Simulation summary

GeBi2Se4 (R-3m), external pressure of 1 GPa; r2SCAN+rVV10; lowest optical-branch frequency at the BZ center (negative for an imaginary mode) 32.95 cm⁻¹
Rb2SrSnTe4 (I-42m); PBEsol; lowest optical-branch frequency at the BZ center (negative for an imaginary mode) 43.96 cm⁻¹
SnGePb (P3m1); r2SCAN; lowest optical-branch frequency at the BZ center (negative for an imaginary mode) 13.82 cm⁻¹
CaIrN (P42/mmc); PET-OMAD-S (machine-learned potential) (remark: doubtful: it relaxed to a cell whose proportions differ from the given one's by over 8%); lowest optical-branch frequency at the BZ center (negative for an imaginary mode) 60.40 cm⁻¹